| compound | space group | system | functional | remark | result |
|---|---|---|---|---|---|
| β-Fe$_2$PO$_5$ | - | - | DFT (PBEsol) | not the ground state | net magnetic moment μ 1.1 μB/atom |
| PbCsBr$_3$ | No. 127 | [001] axis strained by -3%, remaining dimensions unchanged | DFT (r2SCAN) | - | calculated direct band gap 2.187 eV |